Crystal & Symmetry & System & Theory & Remark & Result \\
\hline
HfFe2F8 & I-42m & - & HISS & - & net spin moment 0.73 Bohr magnetons per atom \\
ZrTi4Fe5 & P4/mmm & - & r2SCAN & - & a-axis lattice constant 2.980 angstrom; cell length c 14.96 angstrom; calculated density 7.024 g/cm^3; mean nearest-neighbour (NN) spacing 2.566 angstrom; shortest interatomic distance 2.543 angstrom \\
Zr7C3N4 & Cm & P-on-N substitution (site 2 of 4), 1 out of 12 & r²SCAN+rVV10 & - & DOS within ~0.4 eV of EF 0.240 states/eV per atom \\
PdTi8Si2Sb4 & C2 & - & HISS & - & DOS within ~0.4 eV of EF 0.557 states/eV per atom \\
Rh3Y2Si & R-3m & neutral Si vacancy, relative to the pure elements, supercell of 24 atoms & r2SCAN & - & formation enthalpy 3.54 eV \\
NbHf2Sc3N6 & C2/m & - & HSE06 & doubtful: it includes the strain energy of another functional's geometry & ΔEf -1.87 eV/atom \\
PdCaF4 & I4/mcm & Sr-on-Ca substitution, 1 out of 4 & r2SCAN & - & a-axis lattice constant 5.607 angstrom; cell length c 10.55 angstrom; average distance from the dopant site to its 8 nearest neighbors 2.481 angstrom; change in average atomic volume 3.081 % \\
AlAg2Ti & - & (110) slab, thickness ~8 Å, W replacing the outermost Ti atoms & WC & - & E_vac − EF 4.53 eV \\
AgMg2F5 & Cmcm & O-on-F substitution (site 3 of 3), 1 out of 30 & r2SCAN & - & M_tot per cell 1 Bohr magnetons; maximum local spin moment 0.356 Bohr magnetons \\
InHf4C2As & P-6m2 & neutral C on the As site, relative to the pure elements, supercell of 32 atoms & HSE06 & doubtful: it includes the strain energy of another functional's geometry & formation enthalpy 3.10 eV \\
Cs2PdSb2 & Cmcm & - & PBEsol & - & volume per atom 37.9 A^3/atom \\
Cu2AgMg & I4/mmm & - & EAM (force field) & - & minimum optical phonon frequency ω_min at the Γ point (imaginary modes negative) 122.2 cm-1 \\
CdBeSe2 & Pmn2_1 & - & HISS & - & effective mass of electrons 0.20 m₀ \\
SnVS4 & C2/m & 2D sheet, thickness of 2 layers & HISS & doubtful & electron affinity χ 6.28 eV \\
Rb2LiRhBr6 & P-3m1 & (10-10) surface, 12.6 Å film & PBEsol & - & surface energy per unit area 0.10 J/m² \\
Pd2RuSc3 & P4/mmm & (1 0 1) face, 9.2 Å thick film & PET-OMAD-S (machine-learned potential) & - & surface energy per unit area 1.86 J/m² \\